Simulation summary

Q: What does r2SCAN meta-GGA give for Sc3HfAl8 [R3m] (remark: metallic, and in good metals electrons carry most of the heat)?
A: The B/G ratio is 1.17, the longitudinal speed of sound is 7.30 km/s, the shear-wave speed c_s is 4.61 km/s, the Debye sound velocity v_D is 5.07 km/s, the θ_D is 579 K and the glass limit of κ_lat is 1.4 W/(m K).

Q: What does r2SCAN meta-GGA give for La2Ir4GeP3 [P-4m2]?
A: The formation energy per atom is -1.03 eV/atom.

Task: estimate the HSE06 hybrid DFT result for Fe2Ti3W(PO4)6 [P1].
Answer: theoretical E_gap 1.05 eV

Task: estimate the r2SCAN meta-GGA result for monoclinic Er2Fe12P7 [No. 6].
Answer: net magnetisation without the 4f contribution 3.83 μB per formula unit, non-4f contribution to the magnetisation 0.17 T and percentage spin polarisation at E_F without 4f moments -3

Q: What does r2SCAN shifted to the HSE06 gap give for Dion–Jacobson layered perovskite CsLaTa2O7?
A: The refractive index for 589 nm light polarised normal to the c axis is 1.98 and the refractive index along the c axis at 589 nm is 2.03.

Task: estimate the r2SCAN meta-GGA result for tetragonal MgNiSi [No. 139].
Answer: ħω_p 5.26 eV, rms electron group velocity at E_F 5.70 ×10⁵ m/s, resistivity–mean free path product (ρλ) 11.1 ×10⁻¹⁶ Ω m², lowest plasma frequency ω_p 3.29 eV, largest principal value of ω_p 6.00 eV and resistivity–mean free path product along the best axis 8.55 ×10⁻¹⁶ Ω m²

Q: What does r2SCAN meta-GGA give for tetragonal Cr2MnFeN [No. 123]?
A: The size of the N NMR quadrupolar coupling C_Q is 0.829 MHz and the highest nuclear quadrupole resonance frequency of nitrogen is 0.622 MHz.

Task: estimate the r2SCAN meta-GGA result for orthorhombic VIr2Al8 [No. 71].
Answer: avg. Bader vol. (V) 15.3 Å^3, avg. Bader vol. (Ir) 37.3 Å^3 and avg. Bader vol. (Al) 9.3 Å^3

Task: estimate the r2SCAN meta-GGA result for cubic Ce6PuCoSn2 [No. 225].
Answer: Bader partial charge averaged over Ce sites 0.89 e, Bader partial charge averaged over Pu sites -0.85 e, Bader partial charge averaged over Co sites -1.38 e and Bader partial charge averaged over Sn sites -1.56 e

Task: estimate the r2SCAN meta-GGA result for tetragonal Mn3Pd12Sb [No. 123].
Answer: DOS at E_F with SOC 0.61 per eV per atom

Q: What does r2SCAN meta-GGA give for La2As4O9 [P-1]?
A: The effective hole mass along a direction tilted 6° from the normal to the a–b plane is 1.1 m0, the m_h* (18° from a*) is 4.8 m0 and the hole effective mass m_h* at 15° from [010] is 8.8 m0.

Task: estimate the r2SCAN meta-GGA result for Tb2NiAs2 [P63/mmc].
Answer: 400–700 nm absorption cross section per volume of a sphere in water in the small-particle limit 14 μm²/μm³ and 700–1350 nm absorption cross section per volume of a sphere in water in the small-particle limit 5.4 μm²/μm³

Task: estimate the r2SCAN+rVV10 result for monoclinic Au(AsF6)F [No. 14].
Answer: B/G ratio 2.48, longitudinal speed of sound 2.23 km/s, shear-wave speed c_s 1.14 km/s, Debye sound velocity v_D 1.28 km/s, θ_D 156 K and glass limit of κ_lat 0.42 W/(m K)

Task: estimate the r2SCAN meta-GGA result for monoclinic MgNi2As2 [No. 12].
Answer: 400–700 nm absorption cross section per volume of a sphere in water in the small-particle limit 17 μm²/μm³ and 700–1350 nm absorption cross section per volume of a sphere in water in the small-particle limit 6.5 μm²/μm³

Task: estimate the r2SCAN meta-GGA result for orthorhombic Ti3Fe [No. 63].
Answer: Ti 3d partial density of states at the Fermi level per eV per Ti atom 1.07 and Fe 3d partial density of states at the Fermi level per eV per Fe atom 0.58

Q: What does r2SCAN meta-GGA give for rhombohedral NiPd4Se8 [No. 166]?
A: The ρλ figure of merit along the worst transport axis is 65.6 ×10⁻¹⁶ Ω m² and the spin polarization of the current is 25 %.

Q: What does r2SCAN+rVV10 give for monoclinic BaSr2Al2Sb4 [No. 12]?
A: The shear modulus of elasticity is 18.2 GPa, the elastic modulus (E) is 46.3 GPa, the Poisson coefficient is 0.28, the ρ_calc is 4.82 g/cm^3, the bulk modulus is 34.1 GPa and the universal anisotropy index A^U is 0.55.

Task: estimate the r2SCAN meta-GGA result for orthorhombic Lu3Ru2Ge3 [No. 63].
Answer: imaginary dielectric function ε_2 (interband only) at 3 eV 14 and imaginary dielectric function ε_2 (interband only) at 5 eV 8.1

Task: estimate the r2SCAN+rVV10 result for triclinic CsGe2SbCl8 [No. 2].
Answer: Cs 5p orbital occupancy per atom 6.0, occupied Cs 5p band center relative to the valence band maximum -6.96 eV, Ge 4s orbital occupancy per atom 1.9, occupied Ge 4s band center relative to the valence band maximum -5.75 eV, Ge 4p orbital occupancy per atom 1.6 and Sb 5s orbital occupancy per atom 2.0

Q: What does r2SCAN meta-GGA give for orthorhombic V12CuGe3 [No. 47]?
A: The ħω_p is 1.87 eV, the rms electron group velocity at E_F is 1.30 ×10⁵ m/s, the resistivity–mean free path product (ρλ) is 19.9 ×10⁻¹⁶ Ω m², the lowest plasma frequency ω_p is 1.77 eV, the largest principal value of ω_p is 1.98 eV and the resistivity–mean free path product along the best axis is 18.5 ×10⁻¹⁶ Ω m².

Q: What does r2SCAN+rVV10 give for the 121Sb Mössbauer parameters of tetragonal LaAgSb2 [No. 129]?
A: The mean isomer shift δ with respect to InSb is -0.06 mm/s.

Q: What does r2SCAN meta-GGA give for Th2Rh5Ge2 [P4/mmm]?
A: The reflectivity (450 nm) is 45 %, the reflectivity (550 nm) is 55 %, the reflectivity (633 nm) is 59 % and the reflectivity (650 nm) is 58 %.

Q: What does r2SCAN+rVV10 give for monoclinic Ca3CdBr6Cl2 [No. 12]?
A: The VB1–VB2 splitting is 0.00 eV.

Q: What does r2SCAN meta-GGA give for Mg8PdSn2 [Immm]?
A: The ρλ figure of merit along the worst transport axis is 27.6 ×10⁻¹⁶ Ω m².